Computed values

Formula	Symmetry	Theory	Remark	Enthalpy of formation [eV per atom]
CLaPRu₂	No. 63	r2SCAN	doubtful: it includes the strain energy of another functional's geometry	-0.74